Simulation summary

We ran RPBE//r2SCAN+rVV10 on the reaction O-TaCl4* + AlHMe2 → O-TaHCl3* + AlMe2Cl (ligand swap with a co-reactant; following O-H* + TaCl5 → O-TaCl4* + HCl; the grafted Ta is bonded to one O and one OH of the surface) on α-cristobalite SiO2(101) with 4.9 single Si-OH groups per nm² (periodic surface cell, 1.63 nm²) (remark: not checked against measurements) and found that its reaction energy from separated reactants to separated products is -0.43 eV, its energy of reaction from isolated reactants to isolated products, at the best site identified is -0.72 eV, its energy of the adsorbed products relative to the separated reactants, before desorption is -0.97 eV and its desorption energy E_des (gaseous product) is 0.53 eV.

We ran DD-r2SCAN on S_O-Nb_Hf in monoclinic HfO2 (No. 14) (most favourable atomic arrangement for each defect charge) (remark: the supercell may bias an open shell's anisotropy; not checked against measurements) and found that its slope of the defect formation energy versus biaxial strain in the (001) plane (tensile positive) for charge state 0 is -254 meV/% and its slope of defect formation energy vs. axial tensile strain, uniaxial stress in the [100] direction, q = 0 is -10 meV/%.